{"compound": "P impurity at the bcc-Mo Σ13(431)[-111] STGB", "system": "substituting on the most compressed Mo site, one solute atom per 1.01 nm²", "method": "r2SCAN meta-GGA", "remark": "this method missed its lab check", "E_seg relative to a substitutional site in bulk Mo (negative if bound) [eV]": -1.50}